Calculated properties

r²SCAN + SOC run on Ca2InVO6 [#14] finished: valence spin splitting = 0.00 meV, valence spin splitting coefficient α = 0.00 eV Å, conduction spin splitting = 0.00 meV, conduction spin splitting coefficient α = 0.00 eV Å
r2SCAN meta-GGA run on Ca2Cu2Zn [#15] finished: states at the Fermi level per eV per atom of its element (Ca 3d) = 0.48, states at the Fermi level per eV per atom of its element (Cu 3d) = 0.068, states at the Fermi level per eV per atom of its element (Zn 3d) = 0.006